Computed values

Within HSEsol, RuPtNiAl in F-43m is found to have a mean Fermi speed of 2.174 10⁵ m/s. V2Cu in Fmmm (+2.4% biaxial strain in the (001) plane, other dimensions held) was studied in TPSS, where its mean Fermi speed equals 3.229 10⁵ m/s. Within TM, MgInSnPb in P4mm (remark: doubtful) is found to have a mean Fermi speed of 10.48 10⁵ m/s. LuBi in Pm-3m was studied in rMS-RPBEl (remark: doubtful), where its mean Fermi speed equals 4.978 10⁵ m/s. Within SOGGA, Heusler FeCo2Ge (-3% biaxial strain in the (110) plane, other dimensions held) is found to have a mean Fermi speed of 2.078 10⁵ m/s, a spin polarization near EF of -69.45 %, a largest atomic spin magnetic moment of 2.639 Bohr magnetons, an elastic strain energy of 35.10 meV per atom and an avg. in-plane stress (+ = tension) of -17.77 GPa. MoAu3 in R-3m was studied in AM05, where its mean Fermi speed equals 5.264 10⁵ m/s. Within DFT-PBEsol, LaNiO2 in R-3m is found to have a mean Fermi speed of 0.909 10⁵ m/s and a largest atomic spin magnetic moment of 0.830 Bohr magnetons. PtCu3 in Pmm2 was studied in revTPSS (remark: doubtful), where its mean Fermi speed equals 6.430 10⁵ m/s. MgIn3 in Pm-3m was studied in DFT-r2SCAN (remark: doubtful), where its mean Fermi speed equals 13.55 10⁵ m/s. Cu3Mg in Pm-3m (on the lattice of Cu3Ag) was studied in DFT-r2SCAN (remark: doubtful), where its mean Fermi speed equals 10.86 10⁵ m/s. Hf2FeIn in P4/mmm was studied in DFT-HSE06 (remark: doubtful), where its mean Fermi speed equals 3.849 10⁵ m/s. Within AM05, CsCl-type TiIr (at 4 GPa) (remark: doubtful) is found to have a mean Fermi speed of 2.976 10⁵ m/s. Within DFT-PBEsol, Au2InSn in P4/mmm (on the lattice of Au2AgSn) (remark: doubtful) is found to have a mean Fermi speed of 8.921 10⁵ m/s. Within DFT-r2SCAN, Ag2NiAu in P4/mmm (at 3 GPa) is found to have a mean Fermi speed of 5.044 10⁵ m/s. Within rev-vdW-DF2, P in I4/mmm (remark: doubtful) is found to have a mean Fermi speed of 12.33 10⁵ m/s. MgCa in Pm-3m was studied in TPSS (remark: doubtful), where its mean Fermi speed equals 5.463 10⁵ m/s. Within DFT (LDA), HfNb2In in P4/mmm (remark: doubtful) is found to have a mean Fermi speed of 2.916 10⁵ m/s. Within r2SCAN-L, Hf2MnRh in P4/mmm (remark: doubtful) is found to have a mean Fermi speed of 4.028 10⁵ m/s. hcp Cd (at 1.5 GPa) was studied in rSCAN (remark: doubtful), where its mean Fermi speed equals 12.38 10⁵ m/s. α-Ta2C (+3.38% shear strain between [1-100] and [0001]) was studied in DFT-r2SCAN, where its mean Fermi speed equals 4.579 10⁵ m/s, its elastic strain energy equals 6.358 meV per atom and its shear stress component equals 4.090 GPa. AlGa2 in I4/mmm (on the lattice of InGa2) was studied in DFT-PBEsol (remark: doubtful), where its mean Fermi speed equals 11.28 10⁵ m/s. Within rSCAN, Ru2CuAl in P4/mmm (remark: doubtful) is found to have a mean Fermi speed of 3.952 10⁵ m/s. InBi in P4/nmm (+4.5% biaxial strain in the (100) plane, other dimensions held) was studied in WC (remark: doubtful), where its mean Fermi speed equals 6.125 10⁵ m/s. MgIn in C2/m was studied in DFT-PBEsol (remark: doubtful), where its mean Fermi speed equals 11.16 10⁵ m/s. AgAuNiSn in P3m1 (at 5 GPa) was studied in AM05 (remark: doubtful), where its mean Fermi speed equals 5.931 10⁵ m/s. Within PBEsol+D3(BJ), CdZn in Pm-3m (remark: doubtful) is found to have a mean Fermi speed of 12.61 10⁵ m/s. Within MS1, PdCd in Pm-3m (remark: doubtful) is found to have a mean Fermi speed of 7.884 10⁵ m/s. Within rMS-RPBEl, NbAu2 in P6/mmm (+3% biaxial strain in the (0001) plane, other dimensions held) (remark: doubtful) is found to have a mean Fermi speed of 5.581 10⁵ m/s. NbPt3 in I4/mmm (+1.2% biaxial strain in the (001) plane) was studied in DFT (LDA), where its mean Fermi speed equals 4.423 10⁵ m/s. L10 TiRh (-3% uniaxial strain along [001]) was studied in TM, where its mean Fermi speed equals 3.347 10⁵ m/s and its uniaxial tensile stress (negative in compression) equals -2.666 GPa. HfWCSi in R3m (at 10 GPa) was studied in DFT-r2SCAN, where its mean Fermi speed equals 3.694 10⁵ m/s. WCoNi2 in I4/mmm was studied in DFT (LDA), where its mean Fermi speed equals 2.746 10⁵ m/s.